Computed values

| Crystal | Symmetry | System | Theory | Remark | Result |
|---|---|---|---|---|---|
| Cu$_3$SiTe | P2$_1$, no. 4 | - | r2SCAN+rVV10 | - | volume 17.3 Å³/atom |
| Sr2Fe2O5 | Ima2 | - | the RPA on the spins' coupling (on r2SCAN+U's orbitals) | - | lead of parallel spins by the RPA -215 meV per magnetic atom |
| Cs$_2$NbRbSe$_4$ | Cmc2$_1$, no. 36 | - | HSEsol | - | net magnetic moment 0.00 μB/atom |
| F$_6$Hg$_2$Pb | Cmce, no. 64 | - | DFT (r2SCAN) | - | energy above competing phases 35 meV/atom |
| PtAl4Ge5 | P-3m1 | - | DFT (r2SCAN) | - | formation energy -0.26 eV/atom |
| Mn$_2$O$_5$W | P$\bar{1}$, no. 2 | - | r2SCAN+U | - | density 6.19 g/cm³; energy above competing phases 83 meV/atom |
| CsFeO2 | P212121 | - | hybrid DFT (HSE06) | - | computed least direct gap 4.82 eV; density 4.89 g/cm³; energy above competing phases -121 meV/atom |
| LiGaO$_2$ (lithium gallium oxide) | Pna2$_1$, no. 33 | - | DFT (r2SCAN) | - | net magnetic moment 0.00 μB/atom |
| NiO$_4$Se$_2$Ta$_2$ | C2/m, no. 12 | - | r2SCAN+rVV10 | - | volume 16.5 Å³/atom |
| CoInO$_5$Te | P1, no. 1 | - | r2SCAN+U+rVV10 | - | computed least direct gap 2.26 eV |
| Mg2NbN3 | Cmcm | (203) surface | DFT (r2SCAN) | may be polar | surface energy 1.68 J/m2 |
| Ag3RuCl6 | P-1 | - | r2SCAN+rVV10 | - | volume 21.7 Å³/atom |
| Fe$_2$Nb$_3$Pd | Fd$\bar{3}$m, no. 227 | - | DFT-PBEsol | - | bulk modulus 204 GPa |
| (001)-oriented Be$_2$Nb$_2$O$_7$ surface | P$\bar{1}$, no. 2 | - | DFT-PBEsol | - | surface energy 0.75 J/m2 |
| C$_2$Mo$_3$Tc | P2$_1$, no. 4 | - | DFT (r2SCAN) | - | bulk modulus 312 GPa |
| AlNiBO₄ | Pnma, no. 62 | - | hybrid DFT (HSE06) | - | formation energy -2.49 eV/atom |